Calculated properties

1. α-quartz silica, boron–gallium defect pair (BSi–GaSi), in its lowest form at each charge: HSE06 hybrid DFT (remark: the pair may not be bound; not checked against measurements) (2-/-) defect level above the top of the valence band 3.64 eV
2. monoclinic zirconia, selenium on the oxygen site (SeO), on the O site with 3 Zr neighbours at a mean 2.09 Å, net spin 0 μB at charge +2 and 1 μB at charge +1, in a metastable form at charge +2: DD-r2SCAN (remark: it has rearranged away from the named sites; one charge is never the lowest (negative U)) (+/2+) defect level above the top of the valence band 2.97 eV, (+/2+) defect level below the bottom of the conduction band 3.04 eV
3. rhombohedral perovskite lanthanum aluminate, iron on the aluminum site (FeAl), net spin 3 μB at charge +2 and 2 μB at charge +1: HISS (remark: the spin is unsure; this method missed its lab check) (+/2+) defect level above the top of the valence band 0.90 eV, (+/2+) defect level below the bottom of the conduction band 5.26 eV
4. ZnInGaO4 [R3m], Pt on Zn's site: HSE06 hybrid DFT (remark: spin-orbit coupling matters here, and is left out; less sure for a partly filled d or f shell; the host's gap may be too narrow) (2+/3+) defect level above the top of the valence band 0.32 eV
5. ferroelectric LiNbO3 [R3c], Pb on Nb's site: G0W0@r2SCAN + r2SCAN relaxation energies (remark: spin-orbit coupling matters here, and is left out; the host's gap is unsure; not converged with the cell's size; not checked against measurements) (3-/-) defect level above the top of the valence band 3.63 eV
6. C [Fd-3m], Se on C's site, net spin 1 μB at charge +1 and 0 μB at charge 0: DD-r2SCAN (0/+) defect level above the top of the valence band 4.08 eV, (0/+) defect level below the bottom of the conduction band 1.50 eV
7. Br_Se defect in a free-standing InSe monolayer: HSE06 hybrid DFT (remark: such values missed their lab check) (-/+) defect level above the top of the valence band 1.93 eV, (-/+) defect level below the bottom of the conduction band 0.34 eV, defect level ε(+1/-1) with respect to the vacuum level -4.51 eV
8. monoclinic Al₇N₈Sc [#8], interstitial arsenic atom (Asᵢ), an ordered alloy: G0W0@r2SCAN + r2SCAN relaxation energies (remark: a lower state may be missing; the host's gap may be too narrow; not converged with the cell's size; not checked against measurements) (-/0) defect level above the top of the valence band 3.41 eV
9. cubic Sc2O3 [Ia-3], vacancy of Sc, on the Sc site with 6 O neighbours at a mean 2.12 Å, net spin 1 μB at charge 0 and 0 μB at charge -1: HISS (remark: one charge is never the lowest (negative U); this method missed its lab check) (-/0) defect level above the top of the valence band 2.52 eV, (-/0) defect level below the bottom of the conduction band 4.14 eV
10. zinc-blende gallium arsenide [#216], boron–gallium defect pair (BGa–GaAs), in its lowest form at each charge: HSE06 hybrid DFT (remark: the spin is unsure) (0/+) defect level above the top of the valence band 0.20 eV, dε(+1/0)/dP, referenced to the VBM -16 meV/GPa, d[EC − ε(+1/0)]/dP 133 meV/GPa
11. cristobalite-like GeSe2 [I-42d], interstitial Au: HSE06 hybrid DFT (remark: a lower state may be missing; spin-orbit coupling matters here, and is left out; less sure for a partly filled d or f shell; the host's gap may be too narrow; this method missed its lab check) (0/+) defect level above the top of the valence band 2.08 eV, (0/+) defect level below the bottom of the conduction band 0.37 eV
12. an adatom of In on free-standing monolayer 1T-ZrS2: dielectric-dependent range-separated hybrid r2SCAN (remark: a shallow level, mostly set by the cell's size; depends on the cell's size; such values missed their lab check) (0/+) defect level above the top of the valence band 2.19 eV, (0/+) defect level below the bottom of the conduction band 0.67 eV, defect level ε(+1/0) with respect to the vacuum level -5.32 eV